First-principles data

Within PBEsol on rescaled r²SCAN geometries, brittle cleavage along a (111) sheet of Au solutes occupying Al lattice sites in cubic Al (Fm-3m, cubic) (gold sheet concentration 3.63/nm², equivalent to 1 in every 4 primitive planar cells, neutral supercell, split at an interlayer distance of 2.30 Å) (remark: not checked against measurements) is found to have a rigid ΔW_sep per Au atom (doped minus pure crystal) of -0.14 eV, a maximum traction under rigid separation (estimated at the r2SCAN peak-traction opening) of 12.0 GPa and a relative shift of the maximum traction from the pure-crystal value, estimated at the opening of maximum traction in r2SCAN of -1.2 %.
Within r²SCAN+rVV10 on rescaled PBEsol geometries, O atom adsorption on the (0001) surface of hexagonal Ru (P6_3/mmc, hexagonal) (O adsorbed in an hcp hollow at the A-type step (close-packed, square microfacet), coordinated to 2 edge Ru and 1 terrace Ru, 1 O per 8.1 Å of step length, unreconstructed stepped (01-19) surface, terraces averaging 10.5 Å in width between alternating A- and B-type steps) (remark: not checked against measurements) is found to have an energy relative to the most stable terrace site of -0.04 eV.
Within PBEsol, Ti impurity at the fcc Cu Σ9 (221)[1-10] symmetric tilt GB (areal solute density 1.3 atoms/nm²) (remark: the same calculation in r2SCAN missed its lab check) is found to have an impurity segregation energy at its preferred segregation site, relative to its preferred site in bulk copper (negative if bound) of -0.24 eV.
splitting of chemisorbed (CH3)3CN into adsorbed CH3C(CH2)(CH3)N and a hydrogen adatom on Si-terminated Mo5Si3(110) was studied in RPBE//rev-vdW-DF2 (remark: the barrier may be too low, as DFT didn't follow the whole path), where its E_a from the adsorbed reactant equals 1.77 eV.
Cr incorporated on the Si sublattice in α-quartz SiO2 (total magnetic moment 3 μB for q = -1 and 4 μB for q = -2, metastable configuration at q = -2) was studied in HSE06 (remark: such values missed their lab check), where its FWHM at 0 K of the luminescence from hole capture by a centre of charge -2 equals 0.65 eV.
Within PBEsol, the Mn interstitial in orthorhombic HfO2 (Pca2_1, orthorhombic) (minimum-energy geometry along the jump path) (remark: a rival form or path lies close; the supercell may bias an open shell's anisotropy; not checked against measurements) is found to have a lowest eigenvalue of the elastic dipole tensor in charge state 0 (positive for lattice expansion) of 9.1 eV, an intermediate eigenvalue of the elastic dipole tensor in charge state 0 (positive for lattice expansion) of 11.6 eV and a P_1 in the 0 charge state (elastic dipole principal values ordered P_1 ≥ P_2 ≥ P_3, positive for dilatation of the crystal) of 17.6 eV.
Within RPBE//rev-vdW-DF2, an adlayer of CH3 on Ni-terminated δ-Ni2Si(100) (axes b < a < c) (1.05 nm² cell) (remark: not checked against measurements; the surface itself rearranges; at best metastable in rev-vdW-DF2; may be far too high, as forms that rebuild the surface were set aside) is found to have an average E_ads at 12.4 adsorbates/nm², negative for exothermic adsorption of -0.62 eV.
amidine formation on Rh(111) via Me-amd(ad) + CH3OH(ad) → HMe-amd(ad) + CH3O(ad) (HMe-amd: N,N'-dimethylacetamidine, Me-amd: N,N'-dimethylacetamidinate) was studied in optB88-vdW//rev-vdW-DF2 (remark: not checked against measurements), where its ΔE_rxn (species adsorbed separately) equals -0.08 eV.
Within r²SCAN+rVV10, one Ag atom on free-standing monolayer h-BN with a six-atom hole (one ring) (remark: this method missed its lab check) is found to have a binding energy at the most stable site, relative to the free atom (positive = bound) of 3.31 eV, an energy at the most stable site relative to bulk Ag of -0.15 eV and a most favorable site energy, adatom on the perfect sheet as reference of -3.02 eV.
Within r²SCAN ΔSCF, a missing O atom neighboring N incorporated on the O sublattice in alpha-Al2O3 (R-3c, rhombohedral) (charge +3, atom: O with 1 N at 1.56 Å and 2 Al at 1.88 Å, 1.6 Å from the defect) (remark: such values missed their lab check) is found to have an O 1s XPS chemical shift relative to the defect-free host of 2.13 eV, an O 1s BE shift due to initial-state effects, relative to the perfect lattice of 2.67 eV and a final-state contribution to the O 1s core-level shift relative to the perfect crystal of -0.54 eV.
The reaction SnCl2* + 2 F* → Sn vacancy + SnF2Cl2(g) at a top Sn atom (originally bonded to 6 F) on SnF4(001) surface (1.65 nm² surface cell) was studied in ωB97M-V//r²SCAN+rVV10 (remark: not checked against measurements; a state may be metastable), where its desorption energy (E_des) of the etch product equals 3.42 eV.
Within CCSD(T)//ωB97X-D3(BJ), the gas-phase dissociative ionization e⁻ + CCl2I → CCl2 + I⁺ + 2 e⁻ (remark: not checked against measurements) is found to have a thermodynamic threshold (T = 0 K) of 11.79 eV.
Within scalar-relativistic r²SCAN, an isolated F⁰–Rh⁰ atom pair (lowest-energy electronic solution found) is found to have a highest occupied one-electron energy level at an internuclear separation of 1.1 Å of -4.57 eV, a highest occupied one-electron energy level at an internuclear separation of 1.2 Å of -4.71 eV, a highest occupied one-electron energy level at an internuclear separation of 1.3 Å of -4.84 eV, a highest occupied one-electron energy level at an internuclear separation of 1.4 Å of -4.93 eV, a highest occupied one-electron energy level at an internuclear separation of 1.5 Å of -4.57 eV and a highest occupied one-electron energy level at an internuclear separation of 1.6 Å of -4.89 eV.
the gas-phase dissociative ionization e⁻ + AlMeCl2 → AlCl2⁺ + CH3 + 2 e⁻ was studied in CCSD(T)//ωB97X-D3(BJ) (remark: not checked against measurements), where its thermodynamic threshold (T = 0 K) equals 11.40 eV.
a Pt(111)/amorphous SiO2/Pt(111) MIM structure was studied in LAK (remark: one small model of the interface; run without spin), where its Bader electrons gained by the electrode per unit interface area equals 0.06 per nm².
the F-for-O substitution in amorphous In-Ga oxide with 1 In to every 5 Ga (O site, originally CN = 3 with r(O–Ga) = 1.84, 1.90, 1.98 Å) was studied in HSE06 (remark: a learned potential made the glass; not checked against measurements; one site in one model; in a larger cell the conduction band may take its electrons), where its (-/+) defect level below the bottom of the conduction band equals -0.71 eV.
Within r²SCAN, O incorporated on the N sublattice neighboring C incorporated on the B sublattice in zincblende BN (q = 0) is found to have a mean Bader charge on 3 N atoms at 2.0 Å from the defect centre of -1.92 e, a mean Bader charge on 3 B atoms at 2.0 Å from the defect centre of 2.24 e, a mean Bader charge on 2 N atoms at 2.7 Å from the defect centre of -2.20 e, a mean Bader charge on 3 B atoms at 3.2 Å from the defect centre of 2.20 e and a mean Bader charge on 3 N atoms at 3.3 Å from the defect centre of -2.20 e.
α-PbO2-type SnO2 (stress-free, space group Pbcn) was studied in r²SCAN+rVV10 (remark: not checked against measurements; the α-PbO2-type cell's phonons weren't tested), where its smallest lattice constant equals 4.722 angstrom, its length of the intermediate cell axis equals 5.230 angstrom, its largest lattice constant equals 5.732 angstrom, its V per formula unit equals 35.39 Å3 and its maximum displacement from an ideal lattice site equals 0.08 angstrom.
Within r²SCAN + T-matrix and Boltzmann transport, a vacancy on C's site in 4H-SiC (P63mc) (4H polytype, hexagonal (h) C site, charge +2, no free-carrier scattering, 1e20 defects/cm³) (remark: this method missed its lab check on dopants that give free carriers; the defect's scattering is probably a little low; a lower structure may have been missed; this charge state may not be the stable one) is found to have an avg. phonon-defect relaxation rate 1/τ_def (f = 2 THz) of 0.49 ns⁻¹, an avg. phonon-defect relaxation rate 1/τ_def (f = 3 THz) of 3.1 ns⁻¹, an avg. phonon-defect relaxation rate 1/τ_def (f = 4 THz) of 17 ns⁻¹, an avg. phonon-defect relaxation rate 1/τ_def (f = 6 THz) of 350 ns⁻¹, an avg. phonon-defect relaxation rate 1/τ_def (f = 8 THz) of 110 ns⁻¹ and an avg. phonon-defect relaxation rate 1/τ_def (f = 12 THz) of 98 ns⁻¹.
Within a collision-limit estimate on CCSD(T)//PBE0-D3(BJ), the gas-phase reaction AlFCl2 → AlCl2 + F (remark: not checked against measurements) is found to have a log10 of the upper limit to the high-pressure-limit rate constant (s⁻¹) at 200 °C of -53.9, a log10 of the upper limit to the high-pressure-limit rate constant (s⁻¹) at 300 °C of -41.6 and a log10 of the upper limit to the high-pressure-limit rate constant (s⁻¹) at 400 °C of -32.9.
The reaction HBr(g) → Br(surface) + 1/2 H2(g) on Ir(111) surface carrying 11.8 adsorbed bromine atoms per nm², with no termination before adsorption (0.76 nm² surface cell) was studied in RPBE//r²SCAN+rVV10 (remark: r2SCAN+rVV10 missed its lab check; a rebuilt layer, which a real surface needn't reach), where its average ΔE of reaction over the coverage range from zero to the present coverage equals -0.11 eV.
An In atom (bonded to 5 O; to 6 O without the defect; 2.48 Å from the defect) at an O vacancy holding two H (charge +2; as one H on metal and a hydroxyl; the missing O was bonded to 2 In and 1 Zn; nearest metals Zn at 1.9 Å, In at 2.0 Å, In at 2.3 Å, In at 3.2 Å and In at 3.4 Å) in amorphous indium zinc oxide with an atomic In:Zn ratio of 1:1 was studied in r²SCAN (remark: not checked against measurements; a learned potential made the glass; without the cell's charged background, about 0.2 eV higher per unit of positive charge; with the core hole its sign may differ), where its In 1s XPS binding energy shift (initial-state approximation) referenced to the mean of all In sites in the defect-free film equals 0.55 eV and its initial-state In 1s core-level shift (CLS) from the same atom's binding energy in the pristine structure equals 0.34 eV.
interstitial N2 in low-density a-InGaZnO4 (5.24 g/cm³) (relative to N2 in the gas phase, Fermi level at the CBM, averaged over positions next to voids) was studied in HSE06 (relaxed in HSE06) (remark: a learned potential made the glass; not checked against measurements; without dispersion), where its charged-state formation energy (q = 0) equals 0.12 eV.
Within r²SCAN, monoclinic ZrO2 (P21/c) alloyed with Lu and Ta at 3.12% and 3.12% of the metal sites, respectively (fully relaxed, single Zr30LuTaO64 SQS) (remark: not checked against measurements) is found to have an energy above the polar orthorhombic phase (Pca2_1) of -48.9 meV per formula unit.